Computed values

tetragonal Ga4BeIr5 in P4/mmm was studied in r2SCAN, where its plasma frequency equals 4.99 eV, its square root of the mean-square Fermi velocity equals 9.74 ×10⁵ m/s, its bulk resistivity × electron mean free path equals 20.4 ×10⁻¹⁶ Ω m², its smallest principal plasma frequency equals 4.46 eV, its maximum plasma frequency equals 5.24 eV and its best-axis ρλ equals 18.2 ×10⁻¹⁶ Ω m².
CrIr2Zn in P4/mmm was studied in r2SCAN, where its absolute local spin moment on Cr including SOC equals 2.35 μB.
Within r2SCAN, rhombohedral AuPtMn2Sb2 in R3m is found to have a plasma frequency of 4.24 eV, a square root of the mean-square Fermi velocity of 8.50 ×10⁵ m/s, a bulk resistivity × electron mean free path of 24.6 ×10⁻¹⁶ Ω m², a smallest principal plasma frequency of 4.14 eV, a maximum plasma frequency of 4.28 eV and a best-axis ρλ of 23.6 ×10⁻¹⁶ Ω m².
Within r²SCAN+rVV10, the 193Ir Mössbauer spectrum of Bi3IrS6 in P21/m is found to have an Ir IS vs. Ir metal of -0.76 mm/s.
Within r2SCAN, cubic InRuCoSc in F-43m is found to have an ε″ (interband, 3 eV) of 13 and an ε″ (interband, 5 eV) of 7.7.
Within r2SCAN, tetragonal SrLi2KH5 in P4/mmm is found to have an energy above the hull (EAH) of 38 meV per atom, a cohesive energy of the solid of 2.41 eV per atom and a mass density of 1.94 g/cm3.
Within r2SCAN, orthorhombic Ga2FeSc in Pnma is found to have an electron occupation of the 4p subshell per gallium atom of 2.5 and a DOS-weighted average of E − E_F over occupied Ga 4p states of -3.19 eV.
monoclinic PtTl2Cs2O6 in C2/m was studied in r²SCAN + spin-orbit coupling, where its r2SCAN-calculated gap including spin-orbit effects equals 1.48 eV.
Within r²SCAN+rVV10 shifted to the HSE06 gap, rhombohedral ThPm3Rb3Se8 in R-3m is found to have a long-wavelength refractive index of 2.26, a high-frequency relative permittivity of 5.12, an index of refraction n for 589 nm light of 2.42, a long-wavelength Δn of 0.161, a Δn(589 nm) of 0.223 and a threshold energy for direct absorption of 1 per micrometer of 3.13 eV.
Within r2SCAN, tetragonal CrMo4 in I4/m is found to have a maximum spin moment within an atomic sphere of 1.53 μB.
orthorhombic AgC4N3 in Ima2 was studied in r²SCAN+rVV10, where its E_f equals 0.51 eV per atom.
Within r2SCAN, triclinic K3Ge(OH)S3·H2O in P-1 is found to have a m_e* (3° from [001]) of 0.41 m_e, a m_e* at 5° from b of 0.47 m_e and an effective mass of conduction electrons along a direction inclined 5° to the reciprocal lattice vector a* of 0.58 m_e.